{"compound": "K3GdTe2O9", "space_group": "P63/mmc", "method": "DFT (r2SCAN)", "nearest neighbours (Te–O) [Å]": 1.87, "nearest neighbours (Gd–O) [Å]": 2.27, "nearest neighbours (K–O) [Å]": 2.90}
{"compound": "La3Ir2CuIn3", "space_group": "P-62m", "method": "DFT (r2SCAN)", "nearest neighbours (Cu–In) [Å]": 2.78, "nearest neighbours (Ir–In) [Å]": 2.94, "nearest neighbours (La–Ir) [Å]": 3.09}
{"compound": "Sc5Mg4Au", "space_group": "P4/mmm", "method": "DFT (r2SCAN)", "nearest neighbours (Sc–Au) [Å]": 2.95, "nearest neighbours (Sc–Mg) [Å]": 3.08}
{"compound": "C17H16F2O2", "space_group": "P-1", "method": "r2SCAN+rVV10", "nearest neighbours (H–O) [Å]": 1.02, "nearest neighbours (C–H) [Å]": 1.08, "nearest neighbours (C–O) [Å]": 1.23, "nearest neighbours (C–F) [Å]": 1.35, "nearest neighbours (C–C) [Å]": 1.38}
{"compound": "Ba2NpPuO6", "space_group": "C2/m", "method": "r2SCAN+U", "nearest neighbours (Np–O) [Å]": 2.24, "nearest neighbours (Pu–O) [Å]": 2.24, "nearest neighbours (Ba–O) [Å]": 2.70}
{"compound": "VCr2Ge", "space_group": "P42/mmc", "method": "DFT (r2SCAN)", "nearest neighbours (Cr–Cr) [Å]": 2.33, "nearest neighbours (V–V) [Å]": 2.33, "nearest neighbours (Cr–Ge) [Å]": 2.61}
{"compound": "Hf4Zr5", "space_group": "I4/mmm", "method": "DFT (r2SCAN)", "nearest neighbours (Zr–Zr) [Å]": 3.16, "nearest neighbours (Hf–Zr) [Å]": 3.17}
{"compound": "Sr3SnCl8", "space_group": "I4/mmm", "method": "r2SCAN+rVV10", "nearest neighbours (Sn–Cl) [Å]": 2.98, "nearest neighbours (Sr–Cl) [Å]": 3.00}
{"compound": "CmHTe", "space_group": "P-6m2", "method": "DFT (r2SCAN)", "nearest neighbours (Cm–H) [Å]": 2.35, "nearest neighbours (Cm–Te) [Å]": 3.19}
{"compound": "MoSe4I", "space_group": "P-1", "method": "r2SCAN+rVV10", "nearest neighbours (Se–Se) [Å]": 2.33, "nearest neighbours (Mo–Se) [Å]": 2.54, "nearest neighbours (Se–I) [Å]": 2.94}
{"compound": "CsRbNiH6", "space_group": "P3m1", "method": "r2SCAN+rVV10", "nearest neighbours (Ni–H) [Å]": 1.50, "nearest neighbours (Rb–H) [Å]": 2.89, "nearest neighbours (Cs–H) [Å]": 2.98}
{"compound": "RbInCl2F2", "space_group": "P4/mmm", "method": "r2SCAN+rVV10", "nearest neighbours (In–F) [Å]": 2.09, "nearest neighbours (In–Cl) [Å]": 2.47, "nearest neighbours (Rb–Cl) [Å]": 3.38}
{"compound": "La2ScPt3Ga4", "space_group": "P-4m2", "method": "DFT (r2SCAN)", "nearest neighbours (Pt–Ga) [Å]": 2.49, "nearest neighbours (Sc–Ga) [Å]": 2.73, "nearest neighbours (La–Pt) [Å]": 3.26}
{"compound": "CsAuI2Br2", "space_group": "P21/c", "method": "r2SCAN+rVV10", "nearest neighbours (Au–Br) [Å]": 2.46, "nearest neighbours (Au–I) [Å]": 2.66, "nearest neighbours (Cs–Br) [Å]": 3.63}
{"compound": "Sr3CaNi2W2O12", "space_group": "P1", "method": "r2SCAN+U", "nearest neighbours (W–O) [Å]": 1.91, "nearest neighbours (Ni–O) [Å]": 2.04, "nearest neighbours (Ca–O) [Å]": 2.40, "nearest neighbours (Sr–O) [Å]": 2.50}
{"compound": "MnCu4Zn3", "space_group": "R-3m", "method": "DFT (r2SCAN)", "nearest neighbours (Cu–Zn) [Å]": 2.49, "nearest neighbours (Mn–Cu) [Å]": 2.56}
{"compound": "Sc2Ni2Ga3", "space_group": "C2/m", "method": "DFT (r2SCAN)", "nearest neighbours (Ni–Ga) [Å]": 2.42, "nearest neighbours (Sc–Ni) [Å]": 2.70}
{"compound": "Bi2Pd(SeO3)4", "space_group": "P21/c", "method": "DFT (r2SCAN)", "nearest neighbours (Se–O) [Å]": 1.69, "nearest neighbours (Pd–O) [Å]": 2.01, "nearest neighbours (Bi–O) [Å]": 2.27}
{"compound": "Ta2CSe2", "space_group": "R-3m", "method": "r2SCAN+rVV10", "nearest neighbours (Ta–C) [Å]": 2.24, "nearest neighbours (Ta–Se) [Å]": 2.61}
{"compound": "Mn2Pd5Sn", "space_group": "Pbam", "method": "DFT (r2SCAN)", "nearest neighbours (Mn–Pd) [Å]": 2.68, "nearest neighbours (Pd–Sn) [Å]": 2.68}
{"compound": "CaY3Co", "space_group": "C2/m", "method": "DFT (r2SCAN)", "nearest neighbours (Y–Co) [Å]": 2.74, "nearest neighbours (Ca–Y) [Å]": 3.61}
{"compound": "V(PO4)Cl", "space_group": "C2/c", "method": "r2SCAN+U", "nearest neighbours (P–O) [Å]": 1.51, "nearest neighbours (V–O) [Å]": 1.83, "nearest neighbours (V–Cl) [Å]": 2.38}
{"compound": "ZrTa2Mo", "space_group": "Immm", "method": "DFT (r2SCAN)", "nearest neighbours (Ta–Mo) [Å]": 2.73, "nearest neighbours (Zr–Mo) [Å]": 2.89}
{"compound": "LaGa2Bi", "space_group": "P4/mmm", "method": "r2SCAN+rVV10", "nearest neighbours (Ga–Bi) [Å]": 3.25, "nearest neighbours (La–Ga) [Å]": 3.25}